First-principles data

diffusion Monte Carlo on cohesion (with LDA's fixed nodes) gives Na2ZrCl6 (#150) a DMC cohesive energy of 3.97 eV per atom.
diffusion Monte Carlo on cohesion (with LDA's fixed nodes) predicts that 3R-ZrCl2 (R3m) has a DMC cohesive energy of 4.87 eV per atom.
diffusion Monte Carlo on cohesion (with LDA's fixed nodes) predicts that TeO3 (R-3c) has a DMC cohesive energy of 3.24 eV per atom.
diffusion Monte Carlo on cohesion (with LDA's fixed nodes) predicts that BeTe (F-43m) has a DMC cohesive energy of 3.41 eV per atom. Measurements on BeTe (F-43m) find a cohesive energy of 661 kJ/mol (heats of formation).
diffusion Monte Carlo on cohesion (with LDA's fixed nodes) predicts that YBO2Se (Cmc21) has a DMC cohesive energy of 6.46 eV per atom.
diffusion Monte Carlo on cohesion (with LDA's fixed nodes) predicts that RbBeCl3 (#12) has a DMC cohesive energy of 3.67 eV per atom.
diffusion Monte Carlo on cohesion (with LDA's fixed nodes) gives Be2PN3 (#36) a DMC cohesive energy of 5.27 eV per atom.
diffusion Monte Carlo on cohesion (with LDA's fixed nodes) predicts that scheelite-type NaIO4 (I41/a) has a DMC cohesive energy of 2.87 eV per atom.
diffusion Monte Carlo on cohesion (with LDA's fixed nodes) predicts that NaClF2 (#12) has a DMC cohesive energy of 2.67 eV per atom.
diffusion Monte Carlo on cohesion (with LDA's fixed nodes) predicts that Be4SiN4 (Pmm2) has a DMC cohesive energy of 5.41 eV per atom.
diffusion Monte Carlo on cohesion (with LDA's fixed nodes) gives Rb3Y4Sb3S12 (P-1) a DMC cohesive energy of 4.34 eV per atom.
diffusion Monte Carlo on cohesion (with LDA's fixed nodes) predicts that Ca5SiSb2 (#166) has a DMC cohesive energy of 3.21 eV per atom.
diffusion Monte Carlo on cohesion (with LDA's fixed nodes) gives ICl3 (#2) a DMC cohesive energy of 1.44 eV per atom.